Computed values

Compound  Symmetry  System  Theory  Remark  Result
alpha-SnO  P4/nmm  interstitial F  r²SCAN+rVV10  -  Bader charge of the F atom in charge state +1 -0.81 e; Bader charge of the F atom in charge state -1 -0.86 e
Mo(CH<sub>3</sub>NCH<sub>2</sub>)(a) → Mo(a) + CH<sub>3</sub>NCH<sub>2</sub>(a) on the (321) face of molybdenum  -  -  harmonic transition-state theory on rev-vdW-DF2  this method missed its lab check on barriers; an earlier saddle may be higher  log10 of the forward rate coefficient in s⁻¹ at 200 °C 10.0; log10 of the forward rate coefficient in s⁻¹ at 300 °C 10.5; log10 of the forward rate coefficient in s⁻¹ at 400 °C 10.8; log10 k<sub>b</sub> (s⁻¹ per site, unit coverages) at 300 °C 10.5